| compound | symmetry | case | method | remark | result |
|---|---|---|---|---|---|
| D019 Ti3Ga | P63/mmc | - | r²SCAN+rVV10 | - | elongation of the equilibrium morphology 1.04; flatness of the Wulff construction 1; Wulff area ratio A_{hkl}/A_total for the dominant form 49 %; mean specific surface energy of the Wulff polyhedron 2.316 J/m^2; 5 nm particle formation energy -0.068 eV atom⁻¹; sphericity of the equilibrium crystal shape 0.97 |
| Zr2AlN | P63/mmc | (10-10) surface | DFT-r2SCAN | - | WF 3.65 eV |
| Cd3MgS4 | #115 | (100)-oriented surface | DFT-r2SCAN | - | surface formation energy 0.52 J/m^2 |
| Nb2TaW2 | #139 | - | DFT-r2SCAN | 44% if the elements aren't told apart | Wulff area ratio A_{hkl}/A_total for the dominant form 26 % |
| BCo3CuLu | #191 | - | DFT-r2SCAN | - | D_calc 9.73 g/cm^3; E_compound − E_competing phases 80 meV/atom; cohesive energy Ec 4.99 eV atom⁻¹; density of states at the Fermi level 0.69 per eV per atom |
| AgInS5Zn3 | #4 | (10-2)-oriented surface | DFT-r2SCAN | - | surface formation energy 0.36 J/m^2 |
| As4BeCdSi2 | #82 | - | r²SCAN, harmonic | - | r2SCAN frequency of the lowest optical mode at Γ (negative values denote imaginary frequencies) 78 cm^-1; highest q = 0 phonon frequency from the analytic part of the r2SCAN dynamical matrix 472 cm^-1; DFT (r2SCAN) frequency of the lowest-lying period-doubling lattice mode (imaginary taken as negative) 56 cm^-1; max. imag. phonon freq. (r2SCAN, listed as negative, 0 if none) 0 cm^-1; maximum phonon energy ħω_max (r²SCAN) 478 cm^-1; ⟨ωph⟩ (r2SCAN) 242 cm^-1 |
| S3Sb8Se9 | #2 | Ca_Sb defect | r²SCAN+rVV10, against HSE06's band edges | - | depth of the donor charge transition level from the CBM 1.15 eV; acceptor ionization energy ΔEA from the valence band edge 0.34 eV; deepest defect transition level, from the nearer of the VBM and CBM 0.34 eV |
| CuPt-ordered AlAs2Ga | #160 | - | DFT-r2SCAN | - | calculated band-gap energy 1.31 eV |
| HfS6Zr | #6 | (001)-oriented surface | r²SCAN+D4 | - | surface formation energy 0.13 J/m^2 |
| orthorhombic perovskite NdO3V | - | (001)-oriented surface | r²SCAN+U+rVV10 | - | surface formation energy 1.72 J/m^2 |
| Mg2Si2Y | #164 | (0001)-oriented surface | DFT-r2SCAN | - | surface formation energy 0.78 J/m^2 |
| Cl8Tl2Zn | #12 | - | r²SCAN+rVV10 | - | mean atomic volume 25.9 A^3/atom |
| Li7O2Br2Cl | I4/mmm | - | DFT-r2SCAN | - | E_form -1.90 eV atom⁻¹ |
| Ag2Ba2HfSe5 | #12 | (111)-oriented surface | the study of adsorption in HSE06+D4 (starting from r²SCAN+rVV10's structures) | - | CO adsorption energy (HSE06+D4) -0.88 eV |
| PbMg7Zn16S24 | Pm | (010) surface | DFT-r2SCAN | - | surface formation energy 0.43 J/m^2 |